Computed values

When a sheet of AsSeCl (P3m1) (1 layer) is calculated with r2SCAN+D3(BJ), the electron effective mass m* is 0.21 m_0.

We ran DFT (PBEsol) on Ni₅PdPt₄ (P4/mmm, no. 123) and found that its C13 is 195.3 GPa, its C33 is 300.0 GPa, its C44 is 133.8 GPa, its largest atomic spin magnetic moment is 0.748 μB, its Hill-averaged Poisson ratio is 0.317 and its polycrystalline longitudinal sound velocity is 4.962 km/s.

We ran r2SCAN+D3(BJ)-ATM+SOC on W₄Ta₂CN₅ (P3m1, no. 156) and found that its average DOS within approximately ±0.4 eV of the Fermi level is 0.327 states/eV per atom.

We ran rVV10 on a P_S center (next to 3 Bi) in Bi₃SbS₃Te₃ (Cm, no. 8) (sublattice concentration 1/9) (remark: doubtful) and found that its net spin magnetisation per cell is 0.451 μB and its largest atomic spin magnetic moment is 0.048 μB.

We ran HSE06 hybrid DFT on the (010) surface plane of SrO₃ (Aea2, no. 41) (film thickness 12.9 Å) and found that its ionization potential is 5.4 eV.

We ran DFT-LDA on a Na_Ag center in tetragonal InAgS₂ (25% Na-doped) and found that its calculated width of the largest electronic gap close to EF is 0.543 eV and its calculated energy gap between occupied and unoccupied states is 0.543 eV. As measured, undoped InAgS2 (chalcopyrite, I-42d) has a band gap of 1.9 eV.

We ran HSE06 hybrid DFT on Hf₄ScN₄ (I4/m, no. 87) and found that its calculated energy gap is 0.0 eV.

We ran HSE06 hybrid DFT on the (010) surface plane of AlTa₃ (Cmcm, no. 63) (film thickness 4.7 Å) and found that its work function is 4.6 eV.

We ran OFR2 on Ti3Ta2NbGe4 (Amm2) and found that its average DOS within approximately ±0.4 eV of the Fermi level is 0.401 states/eV per atom.

We ran LDA+U on a P_Zn center (4-fold site) in tetragonal TiZn₂O₄ (sublattice concentration 1/8) and found that its net spin magnetisation per cell is 1 μB and its largest atomic spin magnetic moment is 0.441 μB.

When FeBaTeO₆ (P312, no. 149) is calculated with HLE16, the largest atomic spin magnetic moment is 3.633 μB.

When a two-dimensional (2D) nanosheet of MoFeO₄Cl (P4/nmm, no. 129) (2-layer) is calculated with TASK (remark: not the ground state), the largest atomic spin magnetic moment is 4.183 μB.

When the (110) surface plane of Zn₄Pt₅Sc (P4/mmm, no. 123) (film thickness 8.2 Å) is calculated with r2SCAN meta-GGA, the surface formation energy is 1.6 J m-2.

We ran DFT (PBEsol) on the (001) surface of SrCuGe (P213) (12.9 Å film) and found that its average DOS within approximately ±0.2 eV of the Fermi level is 0.574 states/eV per atom.

When the (010) surface plane of CoCa₂TeO₆ (P2₁/c, no. 14) (film thickness 8.4 Å) is calculated with r2SCAN meta-GGA, the ionization potential is 5.5 eV.

We ran HISS on the (110) surface of ScHfCo2 (P4/mmm) (8.8 Å film) and found that its total magnetic moment per atom is 0.3 μB/atom.

When Ga₅InZn₂Sr₂ (C2, no. 5) is calculated with r2SCAN meta-GGA, the formation enthalpy is -0.4 eV atom⁻¹.

We ran r2SCAN+rVV10 on Pt₂CoZr (P4/mmm, no. 123) and found that its average DOS within approximately ±0.4 eV of the Fermi level is 0.388 states/eV per atom, its spin polarization ratio near the Fermi energy is -57.80 % and its largest atomic spin magnetic moment is 1.304 μB.

We ran r2SCAN+SOC on LaPo (Fm3̄m, no. 225) and found that its average DOS within approximately ±0.4 eV of the Fermi level is 0.745 states/eV per atom.

We ran DFT (PBEsol) on the (10-10) surface of Ba2LaAg6 (P6/mmm) (7.2 Å film) (remark: doubtful) and found that its average DOS within approximately ±0.2 eV of the Fermi level is 0.704 states/eV per atom.

When a neutral In vacancy in Sc3InO (Pm-3m) (35-atom cell, from the pure elements) is calculated with HSE06 hybrid DFT (remark: doubtful: it includes the strain energy of another functional's geometry), the energy of formation is 3.5 eV.

We ran DFT (PBEsol) on Co₂RuScC (P4/mmm, no. 123) and found that its C13 is 125.7 GPa, its C33 is 522.9 GPa, its C44 is 107.0 GPa, its largest atomic spin magnetic moment is 0.510 μB, its Hill-averaged Poisson ratio is 0.276 and its polycrystalline longitudinal sound velocity is 7.153 km/s.

When the (001) surface plane of Pb₂RuSrO₆ (P2₁/c, no. 14) (film thickness 4.1 Å) is calculated with r2SCAN meta-GGA, the largest atomic spin magnetic moment is 0.000 μB.

We ran DFT-LDA on a neutral V_Al center (site 4 of 6) in Al₆Ga₄P₅Sb₅ (P1, no. 1) (40-atom host supercell, chemical potentials taken from the elemental phases) (remark: doubtful: it includes the strain energy of another functional's geometry) and found that its energy of formation is 2.5 eV.

We ran PBEsol+D3(BJ) on the (100) surface of Sr2ZnPAs (P21/m) (21.1 Å film) and found that its ionization potential is 2.5 eV.

When Mn3Fe4 (Fmm2) is calculated with DFT (PBEsol), the formation enthalpy is 0.1 eV atom⁻¹.

When the (001) surface plane of scheelite VHoO₄ (film thickness 5.5 Å) is calculated with r2SCAN meta-GGA, the largest atomic spin magnetic moment is 3.928 μB.

We ran HSE06 hybrid DFT on the (110) surface of ScInZnSe3 (Cmcm) (11.2 Å film) and found that its calculated energy gap is 2.4 eV.

We ran MACE-MPA-0 (machine-learned potential) on Al5P4Sb (Imm2) and found that its bulk modulus B is 86 GPa.

We ran rev-vdW-DF2 on Re3SnS4Te4 (R3m) and found that its average DOS within approximately ±0.4 eV of the Fermi level is 0.418 states/eV per atom.

We ran HISS on a S_Sb center (next to 2 Ga and 2 In) in Ga₄InP₂Sb₃ (Cm, no. 8) (sublattice concentration 1/9) and found that its average DOS within approximately ±0.4 eV of the Fermi level is 0.139 states/eV per atom.

We ran DFT (PBEsol) on a Sn_In center in InCd₂LiTe₄ (I4̄2m, no. 121) (sublattice concentration 1/4) (remark: doubtful) and found that its substitution energy E_sub is 0.9 eV.